With DFT-r2SCAN, we obtain for a (310)-oriented surface of Ba4Pb3Ti4Nb4O24 (P-43m) a surface energy of 1.1 J/m2.
With DFT-r2SCAN, we obtain for the (10-14) surface of BaBe3O4 (P-62c) a surface energy of 1.2 J/m2.
Calculations on a (21-31)-oriented surface of Y6TaO12 (R-3) with DFT-r2SCAN yield a surface energy of 0.9 J/m2.
Calculations on the (10-1) surface of Na2NiTiO4 (P2/c) with r2SCAN+U yield a surface energy of 0.8 J/m2.
Calculations on a (210)-oriented surface of BaAgTiTaO6 (F-43m) with DFT-r2SCAN yield a surface energy of 1.2 J/m2.
Calculations on a (10-17)-oriented surface of LaSc(BO3)2 (R-3) with DFT-r2SCAN yield a surface energy of 1.0 J/m2.
With DFT-r2SCAN, we obtain for a (101)-oriented surface of Cu2AuGa8 (P4/mmm) a surface energy of 0.8 J/m2.
With DFT-PBEsol, we obtain for the (301) surface of Be2Ga2O5 (Ima2) a surface energy of 1.0 J/m2.
With r2SCAN+rVV10, we obtain for the (101) surface of Ag2MgGeTe4 (I-4) (remark: may be polar) a surface energy of 0.4 J/m2.
With DFT-r2SCAN, we obtain for a (101)-oriented surface of AgZn2AlO4 (I-42m) a surface energy of 0.9 J/m2.
With DFT-r2SCAN, we obtain for a (20-21)-oriented surface of SrHgZn4 (P-6m2) a surface energy of 0.8 J/m2.
With DFT-r2SCAN, we obtain for the (110) surface of HgCdIn4Se8 (F-43m) (remark: may be polar) a surface energy of 0.4 J/m2.